| crystal | symmetry | method | result |
|---|---|---|---|
| Sr<sub>2</sub>SF<sub>2</sub> | P-3m1 | PBE0 | calculated electronic band gap 5.38 eV |
| Cu<sub>4</sub>Pd<sub>4</sub>Ba<sub>5</sub> | R-3m | r²SCAN+rVV10 | net magnetization 0.00 μB/atom |